Calculations on an interstitial potassium atom (K_i) in β-MoSi2 with DD-RSH-CAM (remark: the guest may have taken a host atom's site; this charge state isn't settled) yield a shortest K–Si separation, defect charge +1 of 2.65 Å and a shortest K–Si separation, defect charge -3 of 2.53 Å.
With r²SCAN+rVV10, we obtain for Ni_1 on clean TiN(100) a d(ad–N), shortest, most stable site of 1.81 Å, an adsorption height at the most stable site, measured from the clean surface's topmost atom of 1.64 Å, a Bader charge at the most stable site of -0.27 e and a magnitude of the adatom's Hirshfeld magnetic moment (spin only) at the lowest-energy site of 0.68 μ_B.
Calculations on the ionizing collision of an electron with a free TaCl3Br2 molecule producing TaCl2Br2 + Cl⁺ + 2e with r²SCAN-D4//ωB97X-D3(BJ) (remark: not checked against measurements) yield a 0 K thermochemical threshold energy of 16.76 eV.
With r²SCAN on HSE06 geometries, we obtain for the oxygen–carbon complex (O_i–C_N) in β-Si3N4 (P63/m, #176) (charge +2, spin 1/2, on the N site with 3 Si at a mean 1.73 Å, about C1 symmetry, nucleus: N with 1 C at 1.46 Å and 3 Si at 1.92 to 1.94 Å, 1.46 Å from the atom with the most spin) a ¹⁴N nuclear quadrupole coupling constant of 2.17 MHz and a Voronoi spin population of the atom of 0.035 electrons.
With HSE06 on r²SCAN geometries, we obtain for an O atom (bonded to 1 In, 1 Ga and 1 Zn; to 1 In, 1 Ga and 2 Zn without the defect; 2.56 Å from the defect) at an O vacancy (charge 0; the missing O was bonded to 1 In, 1 Ga and 1 Zn; nearest metals In at 1.6 Å, Ga at 1.7 Å, Zn at 1.8 Å, In at 3.7 Å and Zn at 4.0 Å) in amorphous InGaZnO4 with a low mass density of 4.75 g cm⁻³ (remark: such values missed their lab check; a learned potential made the glass; the sign means little, as η is near 1) a nuclear quadrupole coupling constant C_Q of ¹⁷O of -4.89 MHz.
With r²SCAN-D4//ωB97X-D3(BJ), we obtain for the gas-phase dissociative ionization e⁻ + PI3 → PI2⁺ + I + 2 e⁻ (remark: not checked against measurements) a 0 K thermochemical threshold energy of 9.93 eV.
Calculations on gaseous HfOBr (name: bromooxohafnium) with binary-encounter-Bethe (BEB) theory on Hartree-Fock orbitals with an ωB97M-V threshold (remark: not checked against measurements; Hartree-Fock's electronic state may differ from DFT's) yield a maximum of the total ionization cross section σ_ion(E) for electron collisions of 9.72 Å² and a peak position of the electron-impact ionization cross section of 68 eV.
With HSE06 on r²SCAN geometries, we obtain for the (111) intrinsic stacking fault in Se1 Zn1 (F-43m, #216) (ε_∥ = +2% (biaxial, in-plane, tension positive)) a fault-induced potential step ΔV (electron potential energy), crossing towards the cation face of 0.036 eV.
With B2GP-PLYP-D3(BJ)//ωB97X-D3(BJ), we obtain for gaseous FeCp (name: (cyclopentadienyl)iron) (remark: a ground state's spin is unsure) a ΔE_elec (quartet − sextet) of 0.15 eV.
With r2SCAN, we obtain for a Zn atom (bonded to 5 O; 3.20 Å from the defect) at an O vacancy (charge 0; the missing O was bonded to 4 Zn; nearest metals Zn at 1.5 Å, Zn at 1.8 Å, Zn at 1.9 Å, Zn at 3.2 Å and Zn at 3.3 Å) in In-Ga-Zn oxide (amorphous, 1:1:4 metal atomic ratio) (remark: not checked against measurements; a learned potential made the glass; with the core hole its sign may differ) an initial-state Zn 1s binding energy relative to the average for zinc in the defect-free film of -0.52 eV and a Zn 1s binding energy shift in the initial-state approximation, relative to the same atom without the defect of -0.07 eV.
With HSE06, we obtain for wurtzite GaN with Mg on 4.17% of the cation sites and Si on 4.17% of the cation sites (stress-free, one quasi-random Ga44Mg2Si2N48 cell, single domain) (remark: not checked against measurements) an elastic tensor component C11 of 363 GPa, an elastic tensor component C12 of 132 GPa, an elastic tensor component C13 of 97 GPa, an elastic tensor component C33 of 394 GPa and an elastic tensor component C44 of 100 GPa.
Calculations on polar orthorhombic Hf0.5Zr0.5O2 with Ge substituting for 6.25% of the cations (single-domain (111) epitaxial film at +1% in-plane biaxial strain, single Hf15Zr15Ge2O64 SQS, 1 ∥ long axis, 3 ∥ polarization defined relative to the fluorite phase) with PBEsol (remark: not checked against measurements) yield an out-of-plane d33,f of a substrate-clamped film of -2.45 pm/V.
With scalar-relativistic MP2, we obtain for an isolated neutral W–Tl atom pair (zero of energy at infinitely separated atoms, lowest electronic state obtained) (remark: not checked against measurements; lacks spin-orbit coupling, which matters here) a potential energy of interaction with the atoms 2.6 Å apart of -1.763 eV.
Calculations on a neutral Sn atom on C's site in H-covered diamond(111) (in-plane supercell area of 0.88 nm²) with RPBE//r²SCAN+rVV10 (remark: r2SCAN+rVV10 missed its lab check; includes a rearrangement of the surface) yield a segregation energy from the eighth atomic layer to the top atomic layer (negative if favourable) of -6.74 eV, a segregation energy from the eighth atomic layer to the second atomic layer (negative if favourable) of -4.14 eV, a segregation energy from the eighth atomic layer to the third atomic layer (negative if favourable) of -1.77 eV and a segregation energy from the eighth atomic layer to the fourth atomic layer (negative if favourable) of -0.35 eV.
With RPBE//rev-vdW-DF2, we obtain for the reaction Rh(CH3C(O)CHC(CH2)O)(acac)2* → Rh(acac)2* + CH3C(O)CHC(CH2)O* on Rh(111) (acac: acetylacetonate) (remark: this method puts whole depositions too far uphill) a ΔE_r (each adsorbed species calculated separately) of -0.82 eV.
With r2SCAN, we obtain for W at the Σ9 (221)[1-10] symmetric tilt grain boundary in fcc Cu (one solute atom per 0.77 nm²) (remark: not checked against measurements) a ΔE_seg,FS from substitutional bulk Cu, minimum-energy site on either fracture surface, negative if bound of -0.20 eV.
Calculations on a metal-ferroelectric-metal stack of (001)-oriented P4mm BaTiO3 and Fe(001) electrodes at zero bias (17 cation planes thick, ending in TiO2, bcc Fe strained to fit the film, abrupt single-domain model, planes counted from the interface that the polarization points away from) with r²SCAN+rVV10 (remark: not checked against measurements) yield a Fermi-level density of states of cation layer 13 of 0.098 per eV per cation, a Fermi-level density of states of cation layer 14 of 0.0012 per eV per cation, a Fermi-level density of states of cation layer 15 of 0.071 per eV per cation, a Fermi-level density of states of cation layer 16 of 0.0028 per eV per cation and a Fermi-level density of states of cation layer 17 of 0.19 per eV per cation.
Calculations on substitutional C (C_Mo) in the off-centre configuration in Mo (Im-3m, #229) with r²SCAN + defect scattering theory yield a dilute-limit defect resistivity per at.% of 7.87 μΩ cm per at.%.
With DD-PBE0 on HSE06 geometries, we obtain for the magnesium–carbon complex (MgSi–CSi) in α-quartz SiO2 (P3221, #154) (charge -1, spin 1/2, about C1 symmetry, nucleus: C with 3 O at 1.21 to 1.32 Å, part of the defect, 2.55 Å from the atom with the most spin) a carbon-13 contact hyperfine coupling of -0.18 MHz, an axial component b of the carbon-13 hyperfine tensor (A∥ = a + 2b) of 0.94 MHz and a Voronoi spin population of the atom of -0.002 electrons.
Calculations on the polar dissociation of gaseous InCl2(OSiH3) under electron impact (negative ion: InCl2⁻, positive ion: rearranged SiH3O⁺) with CCSD(T)//ωB97X-D3(BJ) (remark: not checked against measurements) yield a 0 K thermochemical threshold energy of 6.59 eV.
Calculations on an O atom (bonded to 2 In and 1 Ga; 2.95 Å from the defect) at an O vacancy (charge 0; the missing O was bonded to 2 In and 1 Ga; nearest metals Ga at 1.5 Å, In at 1.7 Å, In at 2.7 Å, Ga at 3.1 Å and Ga at 3.2 Å) in amorphous indium gallium oxide with an atomic In:Ga ratio of 1:1 with LAK on r²SCAN geometries (remark: such values missed their lab check; a learned potential made the glass) yield a nuclear quadrupole coupling constant C_Q of ¹⁷O of 4.96 MHz.
With transition-state theory on rev-vdW-DF2//r²SCAN+rVV10 (no better than guessing on published processes), we obtain for the initial uptake of tricarbonyl(trimethylenemethane)ruthenium after the inhibitor butyltrihydroxysilane (100 Pa; a layer with a one-molecule gap in each cell wherever it stays) on bare TiN(100) versus amorphous Si3N4 with 4.3 NH2 and 4.3 NH per nm² (precursor at 10 Pa) (remark: this method missed its lab check on sticking probabilities; first steps on ideal surfaces, not a film's selectivity; one patch of a glass that a learned potential made; the slab has a lower form; this approach missed its lab check on selectivity; uptake on Si3N4 is rough; uptake on TiN(100) may be too low) a log10(rate on TiN(100) / rate on Si3N4) at 150 °C of -32.3, a log10(rate on TiN(100) / rate on Si3N4) at 250 °C of -26.6 and a log10(rate on TiN(100) / rate on Si3N4) at 350 °C of -22.7.
Calculations on the reaction HCOOH → O2CH* + H* (by O-H scission) on amorphous Al2O3 with 7.2 OH/nm² (A = 1.11 nm² per cell) with ωB97M-V//r²SCAN+rVV10 (remark: r2SCAN+rVV10 missed its lab check on barriers; includes a surface proton's move; one patch of a glass that a learned potential made; the slab has a lower form) yield a transition-state energy relative to the adsorbed state of 0.25 eV.
With ωB97M-V//r²SCAN+rVV10, we obtain for the reaction MoCp2H2 → MoH(C5H5)2* + H* (MoCp2H2 = bis(cyclopentadienyl)dihydridomolybdenum) on hydroxylated monoclinic ZrO2(-111), with 4.5 bridging OH per nm² (1.33 nm² cell) (remark: not checked against measurements) a reaction energy to the adsorbed products relative to the separated reactants (annealed surface) of -0.12 eV.